Computed values

Q: What does rev-vdW-DF2 give for an ordered monolayer of the carboxylic acid C7H6O2 (R-COOH → RCOO* + H*, R = phenyl, H* on a surface anion) on bare wurtzite ZnO(10-10) (2.39 molecules per nm², 2 per cell) (remark: this kind of calculation missed its lab check; such changes were mostly too negative)?
A: The surface-dipole contribution to the work function change on coating (vacuum-level step, no band bending) is -0.81 eV.

Task: estimate the BEEF-vdW on rev-vdW-DF2 geometries result for an ordered monolayer of the thiol C18H38S (R-SH → RS* + H*, R = octadecyl, H* on a surface anion) on clean RuO₂(110) (3.4 molecules per nm², 2 per cell) (remark: this kind of calculation missed its lab check; r2SCAN+rVV10's magnetism here may be an artefact; such changes were mostly too negative; without spin, though the layer may be magnetic).
Answer: change in work function after coating (Δφ) -0.86 eV

Task: estimate the BEEF-vdW on rev-vdW-DF2 geometries result for an ordered monolayer of the amine C12H27N (R-NH2 → RNH2*, R = dodecyl) on pristine (010) surface of β-Ga₂O₃ (4.37 molecules per nm², 3 per cell) (remark: this kind of calculation missed its lab check; such changes were mostly too negative; includes a rearrangement of the surface).
Answer: surface-dipole contribution to the work function change on coating (vacuum-level step, no band bending) -2.52 eV

Q: What does rev-vdW-DF2 give for an ordered monolayer of the thiol C7H8S (R-SH → RS* + H*, R = benzyl, H* on a surface anion) on bare m-WO₃(001) surface (3.69 molecules per nm², 2 per cell) (remark: this kind of calculation missed its lab check; such changes were mostly too negative; protons moved, so the layer isn't quite the equation's product)?
A: The surface-dipole contribution to the work function change on coating (vacuum-level step, no band bending) is -2.01 eV.

Q: What does BEEF-vdW on rev-vdW-DF2 geometries give for an ordered monolayer of the sulfonic acid C6H6O3S (R-SO3H → RSO3* + H*, R = phenyl, H* on a surface anion) on clean MgO(100) (3.79 molecules per nm², 2 per cell) (remark: this kind of calculation missed its lab check; such changes were mostly too negative)?
A: The surface-dipole contribution to the work function change on coating (vacuum-level step, no band bending) is -0.17 eV.

Q: What does BEEF-vdW on rev-vdW-DF2 geometries give for an ordered monolayer of the phosphonic acid C18H39O3P (R-PO(OH)2 → RPO3H* + H*, R = octadecyl, H* on a surface anion) on bare AlN(10-10) (3.24 molecules per nm², 1 per cell) (remark: this kind of calculation missed its lab check; such changes were mostly too negative; protons moved, so the layer isn't quite the equation's product)?
A: The surface-dipole contribution to the work function change on coating (vacuum-level step, no band bending) is 0.88 eV.

Q: What does r2SCAN+rVV10 on rev-vdW-DF2 geometries give for an ordered monolayer of the phosphonic acid C11H26NO3P (R-PO(OH)2 → RPO3H* + ½ H2, R = 11-aminoundecyl) on bare Co(0001) (3.17 molecules per nm², 1 per cell) (remark: this kind of calculation missed its lab check; such changes were mostly too negative)?
A: The change in work function after coating (Δφ) is -1.68 eV.

Q: What does optB88-vdW on rev-vdW-DF2 geometries give for an ordered monolayer of the thiol C12H23F3S (R-SH → RS* + ½ H2, R = 12,12,12-trifluorododecyl) on pristine (111) facet of Ir (4.49 molecules per nm², 2 per cell) (remark: this kind of calculation missed its lab check; such changes were mostly too negative; noisy by about 0.05 eV)?
A: The change in work function after coating (Δφ) is -0.23 eV.